{"compound": "MgZn3SSe3", "space_group": "P3m1", "method": "r2SCAN meta-GGA", "remark": "without LO-TO splitting", "highest zone-center phonon frequency [cm-1]": 339}
{"compound": "Zr3Rh", "space_group": "Pm-3n", "method": "SevenNet-0 (machine-learned potential)", "remark": "without LO-TO splitting", "highest zone-center phonon frequency [cm-1]": 155}